DFT results

DFT-r2SCAN gives Pt₆IrFe (#139) a shortest Fe–Pt bond length of 2.70 Å, a shortest Ir–Pt bond length of 2.70 Å and a minimum Pt–Pt interatomic distance of 2.74 Å.
DFT-r2SCAN predicts that CrTi4S8 (R-3m) has a shortest Ti–S bond length of 2.42 Å and a shortest Cr–S bond length of 2.49 Å.